Computed values

zinc blende ZnSe, at 1 GPa; PET-OMAD-S (machine-learned potential); compression modulus: 67 GPa; vs experimental value: ZnSe (zincblende, F-43m) at ambient pressure: bulk modulus 62 GPa (ultrasonic)
GaAlN2 [P3m1], +2% biaxial strain in the (0001) plane; PBEsol; total energy per atom referenced to zero strain: 11.44 meV per atom; direction-averaged in-plane stress σ_ip (positive for tension): 8.258 GPa
Hf2Pd [I4/mmm], -1% biaxial strain in the (001) plane; PBE; calculated band gap: 0.00 eV
L12 trinickel silicide, -1.6% uniaxial strain along [110]; PBEsol (remark: doubtful); D(E) averaged from about 0.2 eV below to about 0.2 eV above E_F: 0.448 states/eV per atom